Computed values

Formula; Symmetry; Functional; Maximum site-projected spin moment [Bohr magnetons]
BiRhBaO6; P312, #149; r²SCAN; 1.074